First-principles data

With LDA, we obtain for EuScAl8 (space group C2/m, monoclinic) (uniaxial strain ∥ [010]: -2.25%) a first-shell Eu bond distance (max.) of 3.630 Å and a ⟨ε$_⊥$⟩ of 0.918 %. With PBEsol, we obtain for monoclinic GaEuO$_3$ (space group No. 12) (+0.8% strain applied along the [100] axis) a first-shell Eu bond distance (max.) of 2.410 Å and a ⟨ε$_⊥$⟩ of -0.277 %. With PBE, we obtain for orthorhombic Al$_8$EuSr (space group No. 65) (-4.5% isotropic strain within the (001) plane) a first-shell Eu bond distance (max.) of 3.481 Å and a strain component in the direction normal to (001) of 4.280 %. With PBEsol, we obtain for orthorhombic MgEu$_2$O$_3$ (space group No. 71) a first-shell Eu bond distance (max.) of 2.549 Å.